Crystal  Symmetry  System  Method  Remark  Result
Sc3TiN4  Pm-3m  -  r2SCAN meta-GGA  -  formation energy -2.14 eV/atom
LaO4P  P21/c, No. 14  O-site Cl (site 2 of 4), substituted fraction x = 1/16  HSE06 hybrid DFT  -  lattice constant a 6.488 Å; lattice constant c 8.196 Å; change in volume per atom 12.48 %
Al2La5Ru3  I213, No. 199  Ru-site Ir, substituted fraction x = 1/12  DFT-LDA  doubtful: it includes the strain energy of another functional's geometry  substitution energy -0.92 eV
SrPdPO5  C2/c  Ag substituting for Pd, 1 in 4  PBEsol+DMFT  -  largest lasting moment of a d shell in the paramagnet 0.956 μB; largest instantaneous moment of a d shell 1.287 μB